Compound & System & Method & Remark & Result \\
\hline
Ge(100)-(2×1), with one H on each dimer atom & surface Ge atom (bonded to 3 Ge, and to Hf of the adsorbate; 0.2 Å above the adsorbate-free surface's top heavy atom) beside the adsorbed product of the step Ge-H* + Hf(NEtMe)4 → Ge-Hf(NEtMe)3* + HNEtMe, coverage 0.78 per nm² & r2SCAN ΔSCF on r2SCAN+rVV10 geometries & its lab check passed, but had no case like this; a 3p hole stands in for the 3d one; the product may have lower forms & core-level Ge 3d5/2 binding energy (from the vacuum level of the adsorbate-free surface, calibrated to one measured line) 33.28 eV; core-level Ge 3d5/2 binding-energy shift (relative to the substrate's own line) -0.38 eV; initial-state part of the Ge 3d5/2 shift (relative to the substrate's own line) -0.44 eV; final-state (screening) part of the Ge 3d5/2 shift (relative to the substrate's own line) 0.06 eV \\
(2×1)-reconstructed Si$_{0.5}$Ge$_{0.5}$(100) with each dimer atom capped by a single H & surface Ge atom (bonded to H and 2 Ge, and to Br of the adsorbate; level with the adsorbate-free surface's top heavy atom) beside reacted Br2 (split into Br (on Ge) and Br (on Si)), 0.82 nm⁻² coverage & HSE06 ΔSCF on r2SCAN+rVV10 geometries & its lab check passed, but had no case like this; one random arrangement of the alloy; a 3p hole stands in for the 3d one; other products may be lower & core-level Ge 3d5/2 binding energy (from the vacuum level of the adsorbate-free surface, calibrated to one measured line) 34.43 eV; core-level Ge 3d5/2 binding-energy shift (relative to the substrate's own line) 0.75 eV \\